crystal  space group  system  expt.  functional  remark  result
SrMgAl4  Cmmm  -  -  HISS  -  density of states within about 0.4 eV of the Fermi level 0.385 states/eV per atom
Ba2LaNbO6  R-3  +1.6% biaxial strain in the (0001) plane, other dimensions held  -  DFT-PBEsol  without LO-TO splitting  highest zone-center phonon frequency 725 cm⁻¹
Ca3La3As2PS3  Cm  -  -  DFT-HSE06  -  highest zone-centre vibration of the computed cell 252.7 cm⁻¹; energy of mixing from CaLaAsS and CaLaPS in the R3m structure 1.015 meV/atom
Mo3SSe7W  P3m1, #156  -  -  GW (G₀W₀@r²SCAN)  -  computed band gap 1.05 eV
CoNi3  I4/mmm, #139  -  CoNi3 (Fm-3m): saturation moment per atom = 0.9 μB (extrapolated to 0 K and infinite field, magnetic induction)  WC  -  net magnetic moment 0.89 μB per atom
IrSn2  I4/mcm, #140  constrained to the CoSn2 lattice  -  DFT-r2SCAN  -  density of states within about 0.2 eV of the Fermi level 0.275 states/eV per atom; Drude plasma energy (mean over directions) 5.729 eV; Drude plasma energy (in the basal plane) 6.239 eV; Drude plasma energy (along c) 4.537 eV; resistivity times mean free path, ρλ (mean over directions) 14.70 10⁻¹⁶ Ω m²; resistivity times mean free path, ρλ (in the basal plane) 13.03 10⁻¹⁶ Ω m²
BaO4Sr3  Cmmm, #65  -  -  PBEsol+D3(BJ)  -  computed band gap 2.50 eV
AlFeRh2  P4/mmm, #123  -  -  MACE-MPA-0 (machine-learned potential)  -  bulk modulus 218 GPa
NaYOsH6  F-43m  -  -  r²SCAN+rVV10+SOC  -  hole mass (harmonic mean over directions) 4.578 m_e
As2Ca4Cs3RbSb2  I4mm, #107  -  -  DFT-r2SCAN  -  formation energy -1.03 eV per atom
Mn2S3TeZn2  Pm, #6  -  -  DFT-r2SCAN  -  net magnetic moment 0.00 μB per atom
LaAuSn  P63mc  -  -  DFT (LDA)  doubtful: the average over energy may be far from the value at the Fermi level itself, and can even change the other way  density of states within about 0.2 eV of the Fermi level 0.268 states/eV per atom
Heusler Co2FeGe  -  ε_[110] = -1.2%, uniaxial  -  DFT-HSE06  -  lowest optical phonon at the zone centre (negative if imaginary) 204.1 cm⁻¹
As4GaIn3  R3m, #160  -  Ga0.25In0.75As (alloy, F-43m): thermal conductivity = 0.08 W/(cm K) (polycrystal, 300 K)  DFT-r2SCAN  -  lowest optical phonon at the zone centre (negative if imaginary) 37.83 cm⁻¹; mean lattice thermal conductivity at 300 K 15.92 W/(m K); lattice thermal conductivity across the c axis at 300 K 16.21 W/(m K); mean lattice thermal conductivity at 300 K with a single isotope of each element 15.98 W/(m K)
AlGa3P2Sb2  Pmm2, #25  -  -  evGW@r²SCAN  -  computed band gap 1.14 eV
CuLaY  Cmcm, #63  -  -  DFT-PBEsol  -  density of states within about 0.2 eV of the Fermi level 1.284 states/eV per atom; shear modulus (Hill average) 17.22 GPa; Young's modulus (Hill average) 46.00 GPa; Poisson's ratio (Hill average) 0.335; longitudinal speed of sound in a polycrystal 3.352 km/s; transverse speed of sound in a polycrystal 1.668 km/s